Compound & Symmetry & Method & Remark & Result & experimental value \\
\hline
rhombohedral Al2MgO4 & #160 & EV93 & - & mean electronic relative permittivity 3.009; long-wavelength refractive index (mean over directions) 1.735; birefringence (extraordinary less ordinary index) -0.009 & Al2MgO4 (Fd-3m): electronic permittivity 3 (from n squared); Al2MgO4 (spinel, Fd-3m): refractive index 1.719 (ceramic, at 546 nm) \\
orthorhombic Zn3Cd4S7 & #44 & DFT (PBEsol) & doubtful & mean electronic relative permittivity 6.310; long-wavelength refractive index (mean over directions) 2.512 & - \\
yttrium aluminium monoclinic (Al2Y4O9) & - & DFT (r2SCAN) & - & mean electronic relative permittivity 3.431; long-wavelength refractive index (mean over directions) 1.852 & Al2Y4O9 (phase not stated): refractive index 1.76 (sputtered film, middle of transparent range) \\
LiAg5I6 & P31m & DFT (PBEsol) & - & mean electronic relative permittivity 4.958; long-wavelength refractive index (mean over directions) 2.227 & - \\
Y3In3SeS5 & Cm & DFT (r2SCAN) & doubtful: this method may have relaxed the cell to another structure than the given one & mean electronic relative permittivity 7.169 & - \\
monoclinic CdZn2Mg3Se3Te3 & #8 & DFT (PBEsol) & - & mean electronic relative permittivity 6.657; long-wavelength refractive index (mean over directions) 2.580 & - \\
rhombohedral TlLuPo2 & #166 & EV93 & doubtful & mean electronic relative permittivity 11.07; long-wavelength refractive index (mean over directions) 3.327 & - \\
tetragonal Mg2NaRbP2 & #99 & DFT (PBEsol) & doubtful & mean electronic relative permittivity 6.679; long-wavelength refractive index (mean over directions) 2.584 & - \\
monoclinic Al4ScY3O12 & #6 & DFT (PBEsol) & - & mean electronic relative permittivity 4.234; long-wavelength refractive index (mean over directions) 2.058 & - \\
rhombohedral Sc4Rb3CsS8 & #160 & DFT (PBEsol) & - & mean electronic relative permittivity 5.903; long-wavelength refractive index (mean over directions) 2.430 & - \\
orthorhombic Pb2GeO4 & #70 & DFT (r2SCAN) & - & mean electronic relative permittivity 5.086; long-wavelength refractive index (mean over directions) 2.255 & - \\
orthorhombic CdSiAsP & #24 & DFT (r2SCAN) & - & mean electronic relative permittivity 10.41; long-wavelength refractive index (mean over directions) 3.227 & - \\
triclinic Sn5GeSi6N16 & #1 & DFT (r2SCAN) & - & mean electronic relative permittivity 4.789; long-wavelength refractive index (mean over directions) 2.188 & - \\
monoclinic SnCa2SiO6 & #12 & r2SCAN+D3(BJ)-ATM & - & mean electronic relative permittivity 3.759; long-wavelength refractive index (mean over directions) 1.939 & - \\
cubic NaFr2AsBr6 & #225 & GAM & - & mean electronic relative permittivity 3.787; long-wavelength refractive index (mean over directions) 1.946; birefringence (extraordinary less ordinary index) 0.000 & - \\
rhombohedral Sb2ScAlO6 & #160 & DFT (PBEsol) & - & mean electronic relative permittivity 5.125; long-wavelength refractive index (mean over directions) 2.264; birefringence (extraordinary less ordinary index) -0.117 & - \\